Calculated properties

## Cu3Au-type Ag3Au
SCAN results
density of states within about 0.4 eV of the Fermi level: 0.256 states/eV per atom

## In [R-3m]
DFT (LDA) results
density of states within about 0.4 eV of the Fermi level: 0.460 states/eV per atom

## hexagonal MgB2
DFT-PBE results
density of states within about 0.4 eV of the Fermi level: 0.234 states/eV per atom

## D022 TiAl3
r2SCAN+rVV10 results
density of states within about 0.4 eV of the Fermi level: 0.410 states/eV per atom